Simulation summary

When Fe3Rh5 (Cmmm) is calculated with r²SCAN, the mean Bader atomic volume of iron is 10.1 Å3 and the mean Bader atomic volume of rhodium is 15.6 Å3. When ScMg2Au4Al (R-3m) is calculated with r²SCAN, the mean Bader atomic volume of scandium is 10.7 Å3, the mean Bader atomic volume of magnesium is 5.6 Å3, the mean Bader atomic volume of gold is 27.4 Å3 and the mean Bader atomic volume of aluminum is 8.8 Å3. When K2Mn(SeO4)2·2H2O (P-1) is calculated with r2SCAN+U, the mean Bader atomic volume of potassium is 19.7 Å3, the mean Bader atomic volume of manganese is 10.0 Å3, the mean Bader atomic volume of hydrogen is 1.8 Å3, the mean Bader atomic volume of selenium is 8.4 Å3 and the mean Bader atomic volume of oxygen is 17.1 Å3. We ran r2SCAN+U+rVV10 on K3Cu2PuCl9 (C2/m) and found that its mean Bader atomic volume of potassium is 22.8 Å3, its mean Bader atomic volume of copper is 11.8 Å3, its mean Bader atomic volume of plutonium is 18.7 Å3 and its mean Bader atomic volume of chlorine is 30.7 Å3. We ran r²SCAN on Ba2Pt4AgGe3 (P-4m2) and found that its mean Bader atomic volume of barium is 23.6 Å3, its mean Bader atomic volume of platinum is 24.1 Å3, its mean Bader atomic volume of silver is 18.4 Å3 and its mean Bader atomic volume of germanium is 16.9 Å3. When Pt2Bi3Te (P-3m1) is calculated with r2SCAN+rVV10, the mean Bader atomic volume of platinum is 23.4 Å3, the mean Bader atomic volume of bismuth is 27.8 Å3 and the mean Bader atomic volume of tellurium is 28.4 Å3. We ran r2SCAN+rVV10 on Fr2HfSe3 (Cmcm) and found that its mean Bader atomic volume of francium is 44.4 Å3, its mean Bader atomic volume of hafnium is 14.8 Å3 and its mean Bader atomic volume of selenium is 41.0 Å3. When Hf2AsS2 (R-3m) is calculated with r2SCAN+rVV10, the mean Bader atomic volume of hafnium is 13.0 Å3, the mean Bader atomic volume of arsenic is 24.5 Å3 and the mean Bader atomic volume of sulfur is 27.9 Å3. We ran r²SCAN on Ba2CuGa3 (Pmm2) and found that its mean Bader atomic volume of barium is 29.6 Å3, its mean Bader atomic volume of copper is 24.2 Å3 and its mean Bader atomic volume of gallium is 27.8 Å3. We ran r2SCAN+rVV10 on La10As3Se7 (C2/m) and found that its mean Bader atomic volume of lanthanum is 23.3 Å3, its mean Bader atomic volume of arsenic is 34.9 Å3 and its mean Bader atomic volume of selenium is 33.1 Å3. We ran r²SCAN on CsLiSO3·2H2O (Cm) and found that its mean Bader atomic volume of cesium is 37.0 Å3, its mean Bader atomic volume of lithium is 3.1 Å3, its mean Bader atomic volume of hydrogen is 1.8 Å3, its mean Bader atomic volume of sulfur is 13.4 Å3 and its mean Bader atomic volume of oxygen is 18.1 Å3. When SrSnSe2F (P4/nmm) is calculated with r²SCAN, the mean Bader atomic volume of strontium is 17.1 Å3, the mean Bader atomic volume of tin is 22.2 Å3, the mean Bader atomic volume of selenium is 34.0 Å3 and the mean Bader atomic volume of fluorine is 13.7 Å3. We ran r²SCAN on Sc8RhPt2 (C2/m) and found that its mean Bader atomic volume of scandium is 13.2 Å3, its mean Bader atomic volume of platinum is 39.3 Å3 and its mean Bader atomic volume of rhodium is 41.5 Å3. We ran r2SCAN+rVV10 on Y4GaTe2S (P2/m) and found that its mean Bader atomic volume of yttrium is 16.7 Å3, its mean Bader atomic volume of gallium is 34.4 Å3, its mean Bader atomic volume of tellurium is 39.5 Å3 and its mean Bader atomic volume of sulfur is 29.5 Å3. When K2FeP2S6 (P21/c) is calculated with r²SCAN, the mean Bader atomic volume of potassium is 22.6 Å3, the mean Bader atomic volume of iron is 11.5 Å3, the mean Bader atomic volume of phosphorus is 10.8 Å3 and the mean Bader atomic volume of sulfur is 32.0 Å3. We ran r2SCAN+rVV10 on Cd(XeF2)(BF4)2 (P21/c) and found that its mean Bader atomic volume of cadmium is 13.2 Å3, its mean Bader atomic volume of boron is 1.0 Å3, its mean Bader atomic volume of xenon is 32.4 Å3 and its mean Bader atomic volume of fluorine is 14.1 Å3. When Sr5Ga5Bi (P-6m2) is calculated with r²SCAN, the mean Bader atomic volume of strontium is 22.0 Å3, the mean Bader atomic volume of gallium is 27.0 Å3 and the mean Bader atomic volume of bismuth is 61.9 Å3. When La2Co3RhAs4 (P-4m2) is calculated with r²SCAN, the mean Bader atomic volume of lanthanum is 20.0 Å3, the mean Bader atomic volume of cobalt is 13.0 Å3, the mean Bader atomic volume of rhodium is 18.2 Å3 and the mean Bader atomic volume of arsenic is 18.6 Å3. When Na2Sr3NpO6 (C2/m) is calculated with r2SCAN+U, the mean Bader atomic volume of sodium is 8.7 Å3, the mean Bader atomic volume of strontium is 16.7 Å3, the mean Bader atomic volume of neptunium is 17.1 Å3 and the mean Bader atomic volume of oxygen is 17.1 Å3. When Sr(NH3)2I2 (C2/m) is calculated with r2SCAN+rVV10, the mean Bader atomic volume of strontium is 19.9 Å3, the mean Bader atomic volume of nitrogen is 20.4 Å3, the mean Bader atomic volume of hydrogen is 4.5 Å3 and the mean Bader atomic volume of iodine is 59.0 Å3. When ZrTiSi4 (Amm2) is calculated with r²SCAN, the mean Bader atomic volume of zirconium is 13.6 Å3, the mean Bader atomic volume of titanium is 10.0 Å3 and the mean Bader atomic volume of silicon is 17.3 Å3. When MnFePd4 (Cmmm) is calculated with r²SCAN, the mean Bader atomic volume of manganese is 10.4 Å3, the mean Bader atomic volume of iron is 10.8 Å3 and the mean Bader atomic volume of palladium is 16.4 Å3. We ran r2SCAN+rVV10 on LaYAs (I4/mmm) and found that its mean Bader atomic volume of lanthanum is 25.1 Å3, its mean Bader atomic volume of yttrium is 18.1 Å3 and its mean Bader atomic volume of arsenic is 33.7 Å3. When Ba3GeO (Pnma) is calculated with r2SCAN+rVV10, the mean Bader atomic volume of barium is 29.0 Å3, the mean Bader atomic volume of germanium is 49.2 Å3 and the mean Bader atomic volume of oxygen is 16.3 Å3. We ran r2SCAN+rVV10 on P2S5 (C2/c) and found that its mean Bader atomic volume of phosphorus is 10.5 Å3 and its mean Bader atomic volume of sulfur is 27.9 Å3. When FeBrO2 (P2/c) is calculated with r2SCAN+U, the mean Bader atomic volume of iron is 8.4 Å3, the mean Bader atomic volume of bromine is 20.8 Å3 and the mean Bader atomic volume of oxygen is 11.9 Å3. We ran r²SCAN on Mg5Zn3 (C2/m) and found that its mean Bader atomic volume of magnesium is 7.8 Å3 and its mean Bader atomic volume of zinc is 37.6 Å3. We ran r²SCAN on NaLi3MnH6 (R-3m) and found that its mean Bader atomic volume of sodium is 10.5 Å3, its mean Bader atomic volume of lithium is 3.6 Å3, its mean Bader atomic volume of manganese is 12.1 Å3 and its mean Bader atomic volume of hydrogen is 12.4 Å3. We ran r²SCAN on Sr2NiCu3Sn4 (P-4m2) and found that its mean Bader atomic volume of strontium is 19.3 Å3, its mean Bader atomic volume of nickel is 17.9 Å3, its mean Bader atomic volume of copper is 18.4 Å3 and its mean Bader atomic volume of tin is 26.6 Å3. When Y2V4Al3C3 (C2/c) is calculated with r²SCAN, the mean Bader atomic volume of yttrium is 14.2 Å3, the mean Bader atomic volume of vanadium is 10.7 Å3, the mean Bader atomic volume of aluminum is 20.6 Å3 and the mean Bader atomic volume of carbon is 12.6 Å3. We ran r2SCAN+rVV10 on Cs3Tl2NpSe6 (C2/m) and found that its mean Bader atomic volume of cesium is 37.5 Å3, its mean Bader atomic volume of thallium is 24.3 Å3, its mean Bader atomic volume of neptunium is 20.6 Å3 and its mean Bader atomic volume of selenium is 35.5 Å3. When Co3RhPt4 (Pmma) is calculated with r²SCAN, the mean Bader atomic volume of cobalt is 10.1 Å3, the mean Bader atomic volume of rhodium is 13.6 Å3 and the mean Bader atomic volume of platinum is 16.6 Å3.